compound & system & functional & remark & result \\
\hline
(2×1)-reconstructed Ge(100) surface with each dimer capped by one OH and one H and all OH on the same side of the row & band of the symmetric C-H stretch of CH3 bonded to N (mixed with the C-H stretch of CH2 bonded to C and N; 3 modes per cell) at the reacting site after the step O-H* + Hf(NEtMe)4 → O-Hf(NEtMe)3* + HNEtMe, 1.3 nm² cell & rev-vdW-DF2 & not checked against measurements; the product may have lower forms & infrared intensity I$_{⊥}$ (per cell, field perpendicular to the surface plane) 120 km/mol \\
otherwise H-covered Si(110) & band of the Si-H stretch of SiH bonded to two Cl and Si (one mode per cell) at the reacting site after the step SiHCl3(g) → SiHCl2* + Cl* (at two bonded surface atoms (bare Si and bare Si)), 1.3 nm² cell & PBEsol & not checked against measurements; the product may have lower forms; rough, from few k-points & infrared intensity per cell, sum of the two in-plane polarizations 230 km/mol \\